alpha-quartz SiO2 [P3221], (0001) facet, thickness t = 9.1 Å by DFT (PBEsol) → ⟨dNN⟩ 1.593 Å, film thickness t from the outermost nuclear positions 8.164 Å, closest atom–atom distance 1.521 Å